Calculated properties

Compound  Space group  System  Theory  Remark  Result
V2WMo2 (10-11)  R-3m  film thickness 10.8 Å  PBEsol  -  mean density of states in a window of roughly ±0.2 eV centred on EF 0.869 states/eV per atom
Ni2AuSn4 (11-20)  R-3m  film thickness 10.5 Å  HSEsol  -  mean density of states in a window of roughly ±0.2 eV centred on EF 0.368 states/eV per atom
PtSbSe (110)  Pmn21  film thickness 9.6 Å  HSE06  -  mean density of states in a window of roughly ±0.2 eV centred on EF 0.297 states/eV per atom
Ti3TaCoAl5 (110)  P4mm  film thickness 4.0 Å  PBEsol  doubtful  mean density of states in a window of roughly ±0.2 eV centred on EF 0.626 states/eV per atom; spin polarization near the Fermi level -20.45 %; maximum local spin moment 0.678 Bohr magnetons
Au3Sn2Sb2  C2/m  (110) surface, 12.1 Å film  vdW-DF3-opt1  -  mean density of states in a window of roughly ±0.2 eV centred on EF 0.466 states/eV per atom
Au2CuSn4 (110)  C2/m  film thickness 7.7 Å  HSE06  doubtful  mean density of states in a window of roughly ±0.2 eV centred on EF 0.340 states/eV per atom
Sr2BiF2 (101)  I4/mmm  film thickness 11.6 Å  SOGGA  doubtful  mean density of states in a window of roughly ±0.2 eV centred on EF 0.118 states/eV per atom
MgScCu2 (10-10)  P63/mmc  film thickness 3.8 Å  HSE06  -  mean density of states in a window of roughly ±0.2 eV centred on EF 0.540 states/eV per atom
NbIrB3 (001)  Cmcm  film thickness 9.5 Å  PBEsol  -  mean density of states in a window of roughly ±0.2 eV centred on EF 0.244 states/eV per atom
WPd4 (001)  I4/m  film thickness 9.6 Å  LDA  -  mean density of states in a window of roughly ±0.2 eV centred on EF 0.902 states/eV per atom
RhB  P63/mmc  (10-10) surface, 8.7 Å film  r2SCAN+rVV10  -  mean density of states in a window of roughly ±0.2 eV centred on EF 0.216 states/eV per atom
Mo3CoNi2Si3 (100)  Imm2  film thickness 5.5 Å  r2SCAN  -  mean density of states in a window of roughly ±0.2 eV centred on EF 0.856 states/eV per atom